When Ga4BN4As [R3m] is calculated with r²SCAN+rVV10, the density of states within about 0.2 eV of the Fermi energy is 0.102 states/eV per atom.

We ran r²SCAN+rVV10 on Os2O2BrCl3 [C2] and found that its ΔEf is -0.8 eV atom⁻¹.